hybrid DFT (HSE06) gives Fe3GdO6 [P21/c] a computed band gap of 2.80 eV.